First-principles data

formula  space group  system  theory  remark  result
RhLaTe  #216  -  PBEsol  -  formation energy per atom -1.11 eV per atom
Al$_9$TiY$_2$  #164  -  LDA  -  mean atomic volume 17.1 A^3/atom
La$_6$SbAs$_2$Te$_3$  #12  -  SCAN  -  density of states within about 0.4 eV of the Fermi energy 0.434 states/eV per atom
Tl$_2$BaSe$_4$  #66  -  rev-vdW-DF2  -  incompressibility 26 GPa
ZnMgLi$_2$As$_2$  #115  -  SCAN  -  mean atomic volume 18.2 A^3/atom
InPt$_5$  #189  -  PBEsol  -  formation energy per atom -0.19 eV per atom
AlAuInSc  #47  -  r²SCAN  without LO-TO splitting  highest optical phonon frequency at Γ 285 cm⁻¹
SnGe6C  P3m1  +2.25% uniaxial strain along [0001], other dimensions held  MACE-MPA-0 (machine-learned potential)  without LO-TO splitting  highest optical phonon frequency at Γ 419 cm⁻¹
Ga$_4$V$_2$Mg  #139  -  HSE06  -  density of states within about 0.2 eV of the Fermi energy 0.301 states/eV per atom
WVSi2  P4mm  -  PBEsol  -  incompressibility 224 GPa
TiMg$_2$GeO$_6$  #12  -  r2SCAN+D3(BJ)-ATM  doubtful: it includes the strain energy of another functional's geometry  formation energy per atom -2.70 eV per atom
InAl$_3$Ba$_2$O$_8$  #143  -  PBEsol+D3(BJ)  -  mean atomic volume 15.5 A^3/atom